Simulation summary

According to LDA, the (001) surface of rock-salt HfN (space group Fm-3m) (11.4 Å film) has a work function of 2.40 eV. Experiment gives HfN (Fm-3m) a work function of 3.7 eV. According to LDA, an In dopant on a Ge site (site 2 of 3) in Br1 Ge3 I5 (space group P3m1) (In doping level: 16.7%) (remark: doubtful) has a net spin moment of the cell of 0.276 μB and a largest spin moment on one atom of 0.102 μB. At the SCAN level, Mo1 Re1 S2 Sb1 (space group Pm) (remark: doubtful: it includes the strain energy of another functional's geometry) shows an energy of mixing from Mo2SbS2 and Re2SbS2 in the P21/m structure of -28.94 meV/atom. At the MACE-MPA-0 (machine-learned potential) level, a neutral O interstitial in Al2O3 (space group R-3) (40-atom cell, O-rich) shows a formation energy of 3.23 eV. At the LDA level, Al7 Cu1 La2 (space group P4mm) shows a density of states within about 0.4 eV of the Fermi level of 0.403 states/eV per atom. According to LDA, the (010) surface plane of Al4 Ni1 Ti1 (space group Amm2) (7.8 Å thick) has a density of states within about 0.2 eV of the Fermi level of 0.603 states/eV per atom. At the r²SCAN level, the (110) surface plane of Nb1 P1 (space group I4₁md) (7.1 Å thick) shows a surface energy of 2.27 J/m2. At the RPBE level, the (110) surface plane of pretulite (ScPO₄) (4.7 Å thick) shows an ionization energy of 7.62 eV. At the PBEsol level, the (100) surface of MnP (space group Pnma) (7.7 Å film) shows a net magnetic moment of 0.83 μB/atom. According to PBEsol, the (110) surface plane of Heusler LiPd₂Ge (space group Fm3̄m) (10.6 Å thick) has a work function of 4.20 eV. At the HSE06 level, Co3 Mn1 O4 (space group C2/m) shows a largest spin moment on one atom of 3.655 μB. At the r2SCAN+D3(BJ) level, a sheet of In2SeS (space group P63mc) (2 layers) (remark: doubtful) shows an electron affinity of 4.67 eV. According to PBE, Sb substituting for Si in Sc4Ir7Si6 (space group Im-3m) (1 in 12) has a density of states within about 0.4 eV of the Fermi level of 0.380 states/eV per atom. At the PBEsol level, the (001) surface plane of As2 Co1 Ni1 (space group Pnnm) (3.6 Å thick) (remark: doubtful: it includes the strain energy of another functional's geometry) shows a surface energy of 0.84 J/m2. According to PBEsol, an As dopant on a N site in In2 N1 Sb1 (space group P4̄m2) (1/8 substitution) has a lattice constant a of 3.988 Å, a lattice constant c of 6.161 Å, a mean distance from the doped site to its 4 nearest neighbours of 2.703 Å and a change in volume per atom of 3.598 %. At the LDA level, a film, in (110) orientation, of Al1 Au2 (slab thickness of about 9 Å) (remark: doubtful) shows a density of states within about 0.2 eV of the Fermi level of 0.253 states/eV per atom.